When wurtzite ZnO with Ca on 8.33% of the cation sites ((0001) film at +1% biaxial strain, one quasi-random Zn44Ca4O48 cell) is calculated with DFT-LDA (remark: not checked against measurements), the longitudinal sound speed along c at open circuit is 6.12 km/s.
We ran DFT-LDA on Be-doped wurtzite Al0.75Sc0.25N with 6.25% cation substitution and compensating N vacancies on 2.08% of N sites (cell and ions relaxed to zero stress, single Al33Sc12Be3N47 SQS cell) and found that its longitudinal sound speed along c at open circuit is 9.05 km/s.
When wurtzite-type AlN with ytterbium substituted on 33.3% of the cation sites (cell and ions relaxed to zero stress, single Al32Yb16N48 SQS cell) is calculated with r2SCAN meta-GGA, the longitudinal sound speed along c at open circuit is 6.66 km/s.
When Mg-doped wurtzite Al0.67Sc0.33N with 12.5% cation substitution and compensating N vacancies on 4.17% of N sites (cell and ions relaxed to zero stress, single Al26Sc16Mg6N46 SQS cell) is calculated with DFT-LDA, the longitudinal sound speed along c at open circuit is 7.79 km/s.
When wurtzite-type Al0.75Sc0.25N with boron substituted on 8.33% of the cation sites ((0001) film, biaxial strain ε = +1%, one quasi-random cation arrangement in an Al32Sc12B4N48 cell) is calculated with GGA-PBEsol (remark: not checked against measurements), the longitudinal sound speed along c at open circuit is 8.82 km/s.
When wurtzite GaN with B on 4.17% of the cation sites ((0001) film at -1% biaxial strain, one quasi-random Ga46B2N48 cell) is calculated with r2SCAN+rVV10 (remark: not checked against measurements), the longitudinal sound speed along c at open circuit is 8.41 km/s.
We ran GGA-PBEsol on wurtzite-structure GaN containing 8.33 at.% strontium and 8.33 at.% titanium relative to total cations (cell and ions relaxed to zero stress, single Ga40Sr4Ti4N48 SQS cell) (remark: not checked against measurements) and found that its longitudinal sound speed along c at open circuit is 7.18 km/s.
When wurtzite AlN with Ca on 8.33% of the cation sites and Zr on 8.33% of the cation sites ((0001) film at 0% biaxial strain, one quasi-random Al40Ca4Zr4N48 cell) is calculated with r2SCAN+rVV10 (remark: not checked against measurements), the longitudinal sound speed along c at open circuit is 9.53 km/s.
When wurtzite-type ZnO with magnesium substituted on 58.3% of the cation sites (cell and ions relaxed to zero stress, single Mg28Zn20O48 SQS cell) is calculated with GGA-PBEsol (remark: not checked against measurements), the longitudinal sound speed along c at open circuit is 7.03 km/s.
When wurtzite-type GaN with lutetium substituted on 16.7% of the cation sites ((0001) film, biaxial strain ε = 0%, one quasi-random cation arrangement in a Ga40Lu8N48 cell) is calculated with r2SCAN meta-GGA (remark: not checked against measurements), the longitudinal sound speed along c at open circuit is 6.67 km/s.
When wurtzite-type AlN with yttrium substituted on 8.33% of the cation sites ((0001) film, biaxial strain ε = +2%, one quasi-random cation arrangement in an Al44Y4N48 cell) is calculated with DFT-LDA (remark: not checked against measurements), the longitudinal sound speed along c at open circuit is 9.57 km/s.
When wurtzite-structure AlN containing 16.7 at.% zinc and 16.7 at.% silicon relative to total cations ((0001) film, biaxial strain ε = -1%, one quasi-random cation arrangement in an Al32Zn8Si8N48 cell) is calculated with GGA-PBEsol (remark: not checked against measurements), the longitudinal sound speed along c at open circuit is 10.23 km/s.